Cd3In (Immm), +1.6% uniaxial strain along [100] | PW91 | average DOS within approximately ±0.2 eV of the Fermi level: 0.338 states/eV per atom
Mn5Co3 (Im-3m) | WC (remark: doubtful) | average DOS within approximately ±0.2 eV of the Fermi level: 0.773 states/eV per atom | near-E_F spin polarization: 59.52 % | largest atomic spin magnetic moment: 2.586 μ_B
CHfNNb (R3m) | DFT (r2SCAN) | average DOS within approximately ±0.2 eV of the Fermi level: 0.324 states/eV per atom | average band velocity magnitude at E_F: 6.781 10⁵ m/s
Al4Ba (I4/mmm), -4.5% biaxial strain in the (100) plane | DFT-PBEsol | average DOS within approximately ±0.2 eV of the Fermi level: 0.293 states/eV per atom | strain energy E_s: 38.21 meV/atom | average in-plane normal stress (+ tensile, − compressive): -6.335 GPa
rock-salt InN (Fm-3m), at 3 GPa | DFT-PBE (remark: doubtful) | average DOS within approximately ±0.2 eV of the Fermi level: 0.011 states/eV per atom
Pt2CuAl6 (P-3m1), at 6 GPa | DFT (r2SCAN) | average DOS within approximately ±0.2 eV of the Fermi level: 0.320 states/eV per atom
Cr2P4TaW (Amm2), at 3 GPa | rSCAN | average DOS within approximately ±0.2 eV of the Fermi level: 0.382 states/eV per atom
Ag2GeO4Pb (P-3m1), at 2 GPa | DFT (r2SCAN) | average DOS within approximately ±0.2 eV of the Fermi level: 0.359 states/eV per atom
α-tin (Fd-3m) | optB88-vdW | average DOS within approximately ±0.2 eV of the Fermi level: 0.093 states/eV per atom
ordered Si1.5Sn0.5C (P3m1), at 6 GPa | rev-vdW-DF2 | average DOS within approximately ±0.2 eV of the Fermi level: 0.279 states/eV per atom
GeInSbTe4 (I-4m2), at 4 GPa | DFT-PBEsol | average DOS within approximately ±0.2 eV of the Fermi level: 0.360 states/eV per atom
hcp gold (P63/mmc) | WC | average DOS within approximately ±0.2 eV of the Fermi level: 0.308 states/eV per atom | average band velocity magnitude at E_F: 12.80 10⁵ m/s